[r2SCAN+rVV10] amorphous Hf50Lu39Si11 oxynitride with 47% N (remark: a learned potential made the glass): optical relative permittivity ε_opt = 5.25, static dielectric constant = 21.4
[r2SCAN+rVV10] Ge–Sb–Te–Se glass (19 at.% Ge, 18 at.% Sb, 51 at.% Te and 12 at.% Se) (remark: a learned potential made the glass): ρ = 5.500 g cm⁻³, Young's modulus = 20.448 GPa, mean coordination = 2.680, avg. bond length = 2.727 Å, energy of formation from the elements = -0.011 eV per atom
[DFT (r2SCAN)] silicon boron aluminum oxide glass (B/(Si+B+Al) = 0.22, Al/(Si+B+Al) = 0.1) (remark: a learned potential made the glass): static dielectric constant = 4.066
[r2SCAN+rVV10] HfAlON glass (20.5 at.% Hf, 19.7 at.% Al, 38.3 at.% O and 21.5 at.% N) (remark: a learned potential made the glass): Born effective charge averaged over Al atoms = 2.89 e, Born effective charge averaged over Hf atoms = 4.68 e, Born effective charge averaged over N atoms = -2.86 e, Born effective charge averaged over O atoms = -2.38 e
[r2SCAN+rVV10] lanthanum aluminum hafnium oxide glass (Al/(La+Al+Hf) = 0.21, Hf/(La+Al+Hf) = 0.19) (remark: a learned potential made the glass): optical relative permittivity ε_opt = 4.01, static dielectric constant = 21.7
[r2SCAN+rVV10] amorphous Al68Hf32 oxide (remark: a learned potential made the glass; this method failed its lab check; its conductivities tend to be low): Allen-Feldman thermal conductivity at 100 K = 0.389 W/(m K), Allen-Feldman thermal conductivity at 150 K = 0.604 W/(m K), Allen-Feldman thermal conductivity at 200 K = 0.779 W/(m K), Allen-Feldman thermal conductivity at 250 K = 0.912 W/(m K), Allen-Feldman thermal conductivity at 400 K = 1.14 W/(m K), Allen-Feldman thermal conductivity at 500 K = 1.21 W/(m K)
[DFT (r2SCAN)] non-crystalline Mg–Ti–Fe–Ni (54 at.% Mg, 21 at.% Ti, 18 at.% Fe and 7 at.% Ni) (remark: a learned potential made the glass; the alloy has partly unmixed): ρ = 3.38 g cm⁻³
[r2SCAN+rVV10] AlSiON glass (30.2 at.% Al, 12.9 at.% Si, 28.4 at.% O and 28.4 at.% N) (remark: a learned potential made the glass; this method failed its lab check; its conductivities tend to be low): Allen-Feldman thermal conductivity at 100 K = 0.529 W/(m K), Allen-Feldman thermal conductivity at 150 K = 0.848 W/(m K), Allen-Feldman thermal conductivity at 200 K = 1.09 W/(m K), Allen-Feldman thermal conductivity at 250 K = 1.27 W/(m K), Allen-Feldman thermal conductivity at 400 K = 1.58 W/(m K), Allen-Feldman thermal conductivity at 500 K = 1.68 W/(m K)
[r2SCAN+rVV10] tantalum niobium titanium gallium oxide glass (Nb/(Ta+Nb+Ti+Ga) = 0.3, Ti/(Ta+Nb+Ti+Ga) = 0.25, Ga/(Ta+Nb+Ti+Ga) = 0.12) (remark: a learned potential made the glass): ρ = 5.36 g cm⁻³
[hybrid DFT (HSE06)] amorphous Ta2O5, Br on O's site (remark: this method failed its lab check; a learned potential made the glass): SD of the (+1/0) level above E_V over sites = 0.28 eV, SD of the (0/-1) level above E_V over sites = 0.09 eV, SD of the (+1/-1) level above E_V over sites = 0.17 eV
[DFT (r2SCAN)] Ge–Te–Se glass (20 at.% Ge, 49 at.% Te and 31 at.% Se) (remark: a learned potential made the glass): static dielectric constant = 20.216
[r2SCAN+rVV10] hafnium silicon zirconium aluminum oxide glass (Si/(Hf+Si+Zr+Al) = 0.24, Zr/(Hf+Si+Zr+Al) = 0.23, Al/(Hf+Si+Zr+Al) = 0.11) (remark: a learned potential made the glass; this method failed its lab check; its conductivities tend to be low): Allen-Feldman thermal conductivity at 100 K = 0.371 W/(m K), Allen-Feldman thermal conductivity at 150 K = 0.517 W/(m K), Allen-Feldman thermal conductivity at 200 K = 0.626 W/(m K), Allen-Feldman thermal conductivity at 250 K = 0.706 W/(m K), Allen-Feldman thermal conductivity at 400 K = 0.841 W/(m K), Allen-Feldman thermal conductivity at 500 K = 0.886 W/(m K)
[r2SCAN+rVV10] amorphous Si45N21C18H16 at 2.093 g/cm³ (remark: a learned potential made the glass): harmonic heat capacity at 500 K = 1.06 kJ/(kg K), harmonic heat capacity at 600 K = 1.13 kJ/(kg K)
[DFT (r2SCAN)] As–Te–Se glass (24 at.% As, 37 at.% Te and 39 at.% Se) (remark: a learned potential made the glass): static dielectric constant = 19.989
[r2SCAN+rVV10] SiSrLaON glass (24.3 at.% Si, 9.9 at.% Sr, 7 at.% La, 38.9 at.% O and 20 at.% N) (remark: a learned potential made the glass): optical relative permittivity ε_opt = 3.37, static dielectric constant = 12.2
[r2SCAN+rVV10] amorphous Hf63Ta19Y12Si6 oxide (remark: a learned potential made the glass; this method failed its lab check; its conductivities tend to be low): Allen-Feldman thermal conductivity at 100 K = 0.395 W/(m K), Allen-Feldman thermal conductivity at 150 K = 0.540 W/(m K), Allen-Feldman thermal conductivity at 200 K = 0.649 W/(m K), Allen-Feldman thermal conductivity at 250 K = 0.729 W/(m K), Allen-Feldman thermal conductivity at 400 K = 0.861 W/(m K), Allen-Feldman thermal conductivity at 500 K = 0.902 W/(m K)